Task: estimate the rVV10 result for Hf₂TaSSe₅ (Cm).
Answer: DOS within ~0.2 eV of E_F 0.345 states/eV per atom, G_VRH 25.12 GPa, Hill-averaged Young's modulus 61.92 GPa and ν_VRH 0.233

Q: What does vdW-DF-cx give for the (100) La₃InSn₃ surface (C2/m) (11.4 Å thick layer)?
A: The DOS within ~0.2 eV of E_F is 0.827 states/eV per atom.

Task: estimate the DFT-PBEsol result for the (112̄0) AlB₃P₂As₂ surface (P3m1) (5.1 Å thick layer).
Answer: DOS within ~0.2 eV of E_F 0.273 states/eV per atom

Task: estimate the HISS result for a (10-10) film of SrLa₂Cu₆ (~13 Å thick ({11-20} of the parent hexagonal lattice), outermost Cu replaced by Li).
Answer: DOS within ~0.2 eV of E_F 0.537 states/eV per atom, electron spin polarization in an energy window around E_F 7.96 % and maximum local spin moment 0.192 μB

Task: estimate the DFT-PBEsol result for Y₅RhPd₄ (P4/mmm).
Answer: DOS within ~0.2 eV of E_F 0.602 states/eV per atom

Q: What does r2SCAN+D3(BJ)-ATM give for the (110) surface of HfTiNbPd (P4mm) (6.9 Å film)?
A: The DOS within ~0.2 eV of E_F is 1.286 states/eV per atom.

Task: estimate the SOGGA result for the (100) Pt₂CuZn surface (I4/mmm) (5.9 Å thick layer).
Answer: DOS within ~0.2 eV of E_F 0.524 states/eV per atom

Task: estimate the r2SCAN+SOC result for the (010) V₉W surface (P2₁/m) (8.4 Å thick layer).
Answer: DOS within ~0.2 eV of E_F 1.367 states/eV per atom

Task: estimate the DFT-r2SCAN result for TiTaW₄ (Cmmm).
Answer: DOS within ~0.2 eV of E_F 0.664 states/eV per atom

Q: What does optPBE-vdW give for the (010) Sr₃MgIn surface (Cmcm) (11.0 Å thick layer)?
A: The DOS within ~0.2 eV of E_F is 0.809 states/eV per atom.

Q: What does DFT-PBEsol give for TaCrGe (P-62m)?
A: The DOS within ~0.2 eV of E_F is 0.556 states/eV per atom, the G_VRH is 110.0 GPa, the Hill-averaged Young's modulus is 284.1 GPa, the elastic stiffness c11 is 355.5 GPa, the elastic stiffness c12 is 159.7 GPa and the elastic stiffness c13 is 176.2 GPa.

Task: estimate the optPBE-vdW result for the (112̄0) ScHfP₂ surface (R3̄m) (12.9 Å thick layer).
Answer: DOS within ~0.2 eV of E_F 0.463 states/eV per atom

Q: What does DFT-PBEsol give for the (010) surface of Cu3BiSe4 (Pmn21) (13.7 Å film)?
A: The DOS within ~0.2 eV of E_F is 0.722 states/eV per atom.

Task: estimate the vdW-DF-cx result for the (001) surface of Hf6MnZn5 (Immm) (20.5 Å film).
Answer: DOS within ~0.2 eV of E_F 0.650 states/eV per atom

Task: estimate the DFT-r2SCAN result for the (101) Pt₄Pd₅Ge₄ surface (I4/m) (11.1 Å thick layer).
Answer: DOS within ~0.2 eV of E_F 0.386 states/eV per atom

Q: What does DFT-PBEsol give for a (10-11) film of Cr₂Pd₂C (film thickness ~7 Å, plane indexed on the ordered lattice, Ti replacing the outermost Cr atoms)?
A: The DOS within ~0.2 eV of E_F is 0.831 states/eV per atom.

Task: estimate the DFT-HSE06 result for LaNiGe (P6₃/mmc).
Answer: DOS within ~0.2 eV of E_F 0.648 states/eV per atom

Task: estimate the DFT (LDA) result for Ag2TcI6 (R-3).
Answer: DOS within ~0.2 eV of E_F 0.998 states/eV per atom

Task: estimate the r2SCAN+SOC result for the (110) surface of PtGaGe (F-43m) (6.3 Å film) (remark: doubtful).
Answer: DOS within ~0.2 eV of E_F 0.367 states/eV per atom

Q: What does r2SCAN+SOC give for the (101̄0) Ta₂AlC MAX phase surface (P6₃/mmc) (10.6 Å thick layer)?
A: The DOS within ~0.2 eV of E_F is 0.412 states/eV per atom.

Q: What does r2SCAN+rVV10 give for the (010) Sc₂Ni₂Zn surface (Immm) (5.1 Å thick layer)?
A: The DOS within ~0.2 eV of E_F is 0.963 states/eV per atom.

Task: estimate the DFT-PBEsol result for the (101) Sr₆Sb₃O₂ surface (I4/mmm) (9.7 Å thick layer).
Answer: DOS within ~0.2 eV of E_F 0.746 states/eV per atom

Q: What does MS-B86bl give for a (100) film of Pt₄NiCu₅ (film thickness ~13 Å, plane indexed on the ordered lattice, Ag replacing the outermost Cu atoms)?
A: The DOS within ~0.2 eV of E_F is 0.560 states/eV per atom, the electron spin polarization in an energy window around E_F is -15.82 % and the maximum local spin moment is 1.016 μB.

Q: What does DFT-PBEsol give for the (100) Zr₃SnN surface (Cmcm) (5.1 Å thick layer)?
A: The DOS within ~0.2 eV of E_F is 0.873 states/eV per atom.